DFT results

cesium rubidium yttrium hydride (Cs$_2$RbYH$_6$) (Fm$\bar{3}$m), (110)-oriented surface by r2SCAN => ionization potential 4.68 eV